Within DFT-PBEsol, RhCo<sub>4</sub>Ga<sub>5</sub> intermetallic [P4/mmm] is found to have an incompressibility of 202 GPa.